Computed values

At the DFT-r2SCAN level, Y₂MgAl [Fm-3m] shows an Y 4d contribution to N(EF) in states per eV per Y atom of 0.91 and an Al 3p contribution to N(EF) in states per eV per Al atom of 0.059.
At the DFT-r2SCAN level, Ag₃Ga₃Al₂ [C2/m] shows an Ag 4d contribution to N(EF) in states per eV per Ag atom of 0.050, a Ga 4s contribution to N(EF) in states per eV per Ga atom of 0.097, a Ga 4p contribution to N(EF) in states per eV per Ga atom of 0.30 and an Al 3p contribution to N(EF) in states per eV per Al atom of 0.29.
According to DFT-r2SCAN, MgNi₂Ge₂ [I4/mmm] has a Ni 3d contribution to N(EF) in states per eV per Ni atom of 0.67, a Ge 4s contribution to N(EF) in states per eV per Ge atom of 0.044 and a Ge 4p contribution to N(EF) in states per eV per Ge atom of 0.42.
At the DFT-r2SCAN level, Pd5PtAl2 [Pbam] shows a Pd 4d contribution to N(EF) in states per eV per Pd atom of 0.76, a Pt 5d contribution to N(EF) in states per eV per Pt atom of 0.91 and an Al 3p contribution to N(EF) in states per eV per Al atom of 0.13.
At the DFT-r2SCAN level, Cr₃Fe₃GeAs₂ [P-62m] shows a Cr 3d contribution to N(EF) in states per eV per Cr atom of 0.56, a Fe 3d contribution to N(EF) in states per eV per Fe atom of 0.93, a Ge 4s contribution to N(EF) in states per eV per Ge atom of 0.022, a Ge 4p contribution to N(EF) in states per eV per Ge atom of 0.24, an As 4s contribution to N(EF) in states per eV per As atom of 0.016 and an As 4p contribution to N(EF) in states per eV per As atom of 0.20.
At the DFT-r2SCAN level, Ca₈Au₂Zn [Cm] shows a Ca 3d contribution to N(EF) in states per eV per Ca atom of 0.56, an Au 5d contribution to N(EF) in states per eV per Au atom of 0.032 and a Zn 3d contribution to N(EF) in states per eV per Zn atom of 0.003.
At the DFT-r2SCAN level, CaTiNi₂ [P4/mmm] shows a Ca 3d contribution to N(EF) in states per eV per Ca atom of 0.40, a Ti 3d contribution to N(EF) in states per eV per Ti atom of 0.97 and a Ni 3d contribution to N(EF) in states per eV per Ni atom of 0.40.
According to DFT-r2SCAN, V₃S₄ [C2/m] has a V 3d contribution to N(EF) in states per eV per V atom of 0.13 and a S 3p contribution to N(EF) in states per eV per S atom of 0.024.